Simulation summary

r²SCAN run on ScAl3 [Pm-3m], unsupported (111) film with a thickness of 3.07 nm, made, thickness: 13 atomic layers, top-side adsorbate: ordered F at 3.5 atoms/nm², temperature: 300 K, transport direction: [10-1], partitioning: atomic-sphere projection finished: layer-resolved ballistic conductance fraction (layer 12 from the top, mixed Al–Sc plane) = 7.9 %, layer-resolved ballistic conductance fraction (layer 13 from the top, mixed Al–Sc plane) = 8.5 %
optB88-vdW//rev-vdW-DF2 run on the reaction Co(Me-amd)2* → Co(CH3NC(CH2)NCH3)(Me-amd)* + H* on Si-terminated CoSi2(111) precovered with 6.1 Co per nm², 1.49 nm² cell, Me-amd: N,N'-dimethylacetamidinate (remark: the same calculation in rev-vdW-DF2 missed its lab check on clean surfaces' barriers; the program warned about an electronic state; the clean surface was searched harder than the layer; it binds differently on the clean surface) finished: transition-state energy relative to that on the clean surface, both referenced to the gas phase = -0.26 eV